r2SCAN meta-GGA run on Si-doped t-ZrO2 (P42/nmc) with 6.25% cation substitution and 3.12% of O sites vacant, the vacancies left uncompensated, stress-free, Zr30Si2O62 SQS supercell, one configuration (remark: not checked against measurements) finished: average ion-clamped dielectric constant ε_∞ = 5.35
HSE06 hybrid DFT run on tetragonal (P42/nmc) Hf0.5Zr0.5O2 with Ho on 6.25% of the cation sites and compensating vacancies on 1.56% of the O sites, stress-free, one quasi-random Hf15Zr15Ho2O63 cell (remark: not checked against measurements) finished: average ion-clamped dielectric constant ε_∞ = 4.55
r2SCAN meta-GGA run on Cr-doped m-ZrO2 (P21/c), 12.5 cat% Cr, with 3.12% compensating O vacancies, stress-free, Zr28Cr4O62 SQS supercell, one configuration (remark: not checked against measurements) finished: average ion-clamped dielectric constant ε_∞ = 4.94
DFT-LDA run on monoclinic (P21/c) HfO2 with Nb on 12.5% of cation sites and N on 6.25% of anion sites, stress-free, Hf28Nb4O60N4 SQS supercell, one configuration (remark: not checked against measurements) finished: average ion-clamped dielectric constant ε_∞ = 5.50
DFT (PBEsol) run on Fe-doped m-HfO2 (P21/c), 12.5 cat% Fe, with 3.12% compensating O vacancies, stress-free, Hf28Fe4O62 SQS supercell, one configuration (remark: not checked against measurements) finished: average ion-clamped dielectric constant ε_∞ = 5.24
r2SCAN meta-GGA run on Zn-doped m-Hf0.5Zr0.5O2 (P21/c), 9.38 cat% Zn, with 4.69% compensating O vacancies, stress-free, Zr15Hf14Zn3O61 SQS supercell, one configuration (remark: not checked against measurements) finished: average ion-clamped dielectric constant ε_∞ = 4.57
HSE06 hybrid DFT run on Mn-doped m-ZrO2 (P21/c), 3.12 cat% Mn, with 1.56% compensating O vacancies, stress-free, Zr31MnO63 SQS supercell, one configuration (remark: not checked against measurements) finished: average ion-clamped dielectric constant ε_∞ = 4.48
r2SCAN+rVV10 run on tetragonal (P42/nmc) Hf0.5Zr0.5O2 with Cd on 9.38% of the cation sites and compensating vacancies on 4.69% of the O sites, stress-free, one quasi-random Zr15Hf14Cd3O61 cell (remark: not checked against measurements; the tetragonal cell is distorted, and is tetragonal only on average; the cell is held, and may deform if free) finished: average ion-clamped dielectric constant ε_∞ = 4.84
DFT (PBEsol) run on ZrO2 (polar orthorhombic, No. 29) doped with Sr and Mo on 6.25% and 6.25% of the cation sites respectively, stress-free, Zr28Sr2Mo2O64 SQS supercell, one configuration (remark: not checked against measurements) finished: average ion-clamped dielectric constant ε_∞ = 5.68
r2SCAN meta-GGA run on P42/nmc tetragonal ZrO2, Er on 6.25% of cation sites, compensating O vacancies on 1.56% of O sites, film constrained in plane to the (111) net of the polar phase, biaxially strained by -2%, own lowest-energy orientation, alloy modeled by one Zr30Er2O63 SQS (remark: not checked against measurements; the tetragonal cell is distorted, and is tetragonal only on average) finished: average ion-clamped dielectric constant ε_∞ = 4.98
r2SCAN meta-GGA run on monoclinic P21/c ZrO2 co-doped with Zn (3.12%) and Mo (3.12%) on the cation sublattice, stress-free, Zr30ZnMoO64 SQS supercell, one configuration (remark: not checked against measurements) finished: average ion-clamped dielectric constant ε_∞ = 4.96
r2SCAN+rVV10 run on P42/nmc-phase Hf0.5Zr0.5O2 whose cation sites are 6.25% Nb and whose anion sites are 3.12% N, stress-free, Hf15Zr15Nb2O62N2 SQS supercell, one configuration (remark: not checked against measurements) finished: average ion-clamped dielectric constant ε_∞ = 5.10
HSE06 hybrid DFT run on tetragonal (P42/nmc) ZrO2 with Sm on 6.25% of the cation sites and compensating vacancies on 1.56% of the O sites, stress-free, one quasi-random Zr30Sm2O63 cell (remark: not checked against measurements) finished: average ion-clamped dielectric constant ε_∞ = 4.69
DFT-LDA run on Ge-substituted ZrO2 (monoclinic, P21/c) with a Ge cation fraction of 18.8%, stress-free, Zr26Ge6O64 SQS supercell, one configuration (remark: not checked against measurements) finished: average ion-clamped dielectric constant ε_∞ = 5.18
r2SCAN meta-GGA run on HfO2 (polar orthorhombic, No. 29) doped with La and Nb on 6.25% and 6.25% of the cation sites respectively, stress-free, Hf28La2Nb2O64 SQS supercell, one configuration (remark: not checked against measurements) finished: average ion-clamped dielectric constant ε_∞ = 4.81
r2SCAN+rVV10 run on tetragonal (P42/nmc) HfO2 doped with 6.25 at.% Ti (cation basis), film constrained in plane to the (111) net of the polar phase, biaxially strained by +2%, own lowest-energy orientation, alloy modeled by one Hf30Ti2O64 SQS (remark: not checked against measurements; the tetragonal cell is distorted, and is tetragonal only on average) finished: average ion-clamped dielectric constant ε_∞ = 4.81
r2SCAN meta-GGA run on Sn-substituted HfO2 (monoclinic, P21/c) with a Sn cation fraction of 12.5%, stress-free, Hf28Sn4O64 SQS supercell, one configuration (remark: not checked against measurements) finished: average ion-clamped dielectric constant ε_∞ = 4.53
DFT-LDA run on monoclinic (P21/c) ZrO2 with Y on 6.25% of the cation sites, Gd on 6.25% of the cation sites and compensating vacancies on 3.12% of the O sites, stress-free, one quasi-random Zr28Y2Gd2O62 cell (remark: not checked against measurements) finished: average ion-clamped dielectric constant ε_∞ = 5.12
r2SCAN meta-GGA run on polar orthorhombic (Pca21) Hf0.5Zr0.5O2 with Ca on 3.12% of the cation sites and compensating vacancies on 1.56% of the O sites, stress-free, one quasi-random Zr16Hf15CaO63 cell (remark: not checked against measurements) finished: average ion-clamped dielectric constant ε_∞ = 4.81
HSE06 hybrid DFT run on monoclinic (P21/c) HfO2 with V on 12.5% of the cation sites and compensating vacancies on 3.12% of the cation sites, stress-free, one quasi-random Hf27V4O64 cell (remark: not checked against measurements) finished: average ion-clamped dielectric constant ε_∞ = 4.43
DFT-LDA run on P42/nmc tetragonal HfO2, Al on 6.25% of cation sites, compensating O vacancies on 1.56% of O sites, film constrained in plane to the (001) net of the polar phase, biaxially strained by +1%, own lowest-energy orientation, alloy modeled by one Hf30Al2O63 SQS (remark: not checked against measurements; the tetragonal cell is distorted, and is tetragonal only on average) finished: average ion-clamped dielectric constant ε_∞ = 5.01
DFT-LDA run on charge-compensated Al/Gd co-doped polar orthorhombic ZrO2 (Pca2_1) with Al on 6.25% and Gd on 6.25% of cation sites and vacancies on 3.12% of O sites, stress-free, Zr28Al2Gd2O62 SQS supercell, one configuration (remark: not checked against measurements; a more distorted form of the stress-free polar phase is lower) finished: average ion-clamped dielectric constant ε_∞ = 5.27
r2SCAN meta-GGA run on polar Pca2₁ Hf0.5Zr0.5O2 containing Tb on 12.5% of cation sites together with compensating O-site vacancies on 3.12% of O sites, stress-free, Hf14Zr14Tb4O62 SQS supercell, one configuration (remark: not checked against measurements) finished: average ion-clamped dielectric constant ε_∞ = 4.73
DFT (PBEsol) run on P42/nmc tetragonal ZrO2, Gd on 6.25% of cation sites, compensating O vacancies on 1.56% of O sites, film constrained in plane to the (111) net of the polar phase, biaxially strained by +2%, own lowest-energy orientation, alloy modeled by one Zr30Gd2O63 SQS (remark: not checked against measurements; the tetragonal cell is distorted, and is tetragonal only on average) finished: average ion-clamped dielectric constant ε_∞ = 5.44